Computed values

Within LDA, cadmium germanium nitride (space group No. 156) (+1% biaxial strain parallel to (10-10)) is found to have an atomic volume of 13.4 Å³ per atom.

Within MACE-MPA-0 (machine-learned potential), Ti2Ru2AsP (space group P-6) is found to have an elastic stiffness c44 of 73.54 GPa.